With PBE, we obtain for vacancy-ordered double perovskite Rb<sub>2</sub>PtBr<sub>6</sub> a K<sub>0</sub> of 10 GPa.